1. TiCoNi2 in P4/mmm, -1% biaxial strain in the (001) plane: SevenNet-l3i5 (machine-learned potential) energy relative to the unstrained cell 1.987 meV/atom, mean in-plane stress, positive in tension -2.795 GPa
2. TiSi2-type titanium digermanide: PBEsol density of states within about 0.2 eV of the Fermi level 0.360 states/eV per atom
3. HfPdNiGa in F-43m, on the lattice of TiPdNiGa: MACE-MPA-0 (machine-learned potential) elastic constant C11 231.0 GPa, elastic constant C12 237.2 GPa, elastic constant C44 60.04 GPa
4. ordered Sc2Te0.75Se2.25 in C2, +4.5% biaxial strain in the (010) plane: HSE06 volume 27.3 Å³/atom